Calculated properties

Task: estimate the r²SCAN+rVV10 result for amorphous Al₀.₄Hf₀.₃₈Si₀.₂₂O₁.₂₄N₀.₃₇ (remark: a learned potential made the glass).
Answer: density 5.922 g/cc, modulus of elasticity 159 GPa, mean coordination of the cations 5.00, average bond length 1.942 Å and formation energy relative to the pure elements -2.87 eV/atom

Q: What does r2SCAN give for amorphous Ge₄₅Se₃₉As₁₆ (remark: a learned potential made the glass)?
A: The ε(0) is 19.5.

Q: What does r2SCAN give for amorphous Al₂O₃-doped HfO₂ (19.8 mol% Al₂O₃) (remark: a learned potential made the glass)?
A: The ε(0) is 15.5.

Task: estimate the r²SCAN with HSE06's shift result for amorphous Se₅₀Ge₃₁S₁₉ (remark: a learned potential made the glass; this method failed a lab check: Tauc gap, between like materials).
Answer: calculated optical band gap Eg from the Tauc plot 1.68 eV